Simulation summary

According to HSE06, Al2InGa2As5 [Cm] (biaxial ε∥ = +1.2%, (010) plane) (remark: without LO-TO splitting) has an ω_max(Γ) of 357 1/cm. At the PBEsol level, CoNiAg [I4mm] (remark: without LO-TO splitting) shows an ω_max(Γ) of 264 1/cm.